Computed values

formula  case  method  remark  result
ZnO (P63mc) at a doping level of 2.6×10²¹ cm⁻³ (6.25% substitution of Zn by Sr)  neutral dopants in a periodic supercell, undoped r2SCAN lattice parameters, without SOC  LAK on r²SCAN geometries  not checked against measurements  shift of the valence band edge on doping (aligned at the host's cores) 0.059 eV; spectral weight kept by the valence band edge 80 %; share of the valence band edge on Sr 0.4 %; shift of the conduction band edge on doping (aligned at the host's cores) 0.165 eV; spectral weight kept by the conduction band edge 89 %; share of the conduction band edge on Sr 1.5 %
the aqueous cleavage of the Si-Si bond of SiH2(SiH3)-SiH3 (a cluster model of silicon) by NH3  3 further explicit waters, etchant at 1 mol/L, direct path with no adduct  r²SCAN-D4/SMD//B3LYP-D4  this method missed its lab check  Gibbs energy of the reactant complex relative to the separated reactants (25 °C) 32.8 kJ/mol; Gibbs energy of the first transition state relative to the separated reactants (Si-N forms and Si-Si breaks, 25 °C) 147.5 kJ/mol; Gibbs energy of the intermediate relative to the separated reactants (with the bond broken and a new group on the center, 25 °C) 142.9 kJ/mol; Gibbs energy of the second transition state relative to the separated reactants (2 H transfers, 25 °C) 140.6 kJ/mol; Gibbs energy of the product complex relative to the separated reactants (25 °C) -11.1 kJ/mol